DFT results

the gas-phase dissociative ionization e⁻ + AlCl2(OEt) → AlCl(OEt)⁺ + Cl + 2 e⁻; PBE0-D3(BJ)//ωB97X-D3(BJ) (remark: not checked against measurements); 0 K thermochemical limit for the reaction 12.13 eV